Simulation summary

Q: What does r2SCAN give for orthorhombic Ag2HgI2Se (Cmc2_1, no. 36)?
A: The bulk modulus is 23 GPa.

Q: What does r²SCAN+rVV10 give for the (10-10) VMoF$_6$ surface (R-3) (film 4.5 angstroms in thickness)?
A: The largest spin moment on one atom is 1.946 μB.

Task: estimate the PET-MAD-S 1.6 (machine-learned potential) result for the (110) surface of Zr2TiCu (P4/mmm) (10.8 Å film).
Answer: surface energy 1.79 J/m²

Q: What does PBEsol give for ScGaO$_3$ (C2/c)?
A: The transverse speed of sound in a polycrystal is 3.737 km/s and the elastic Debye temperature is 549.2 K.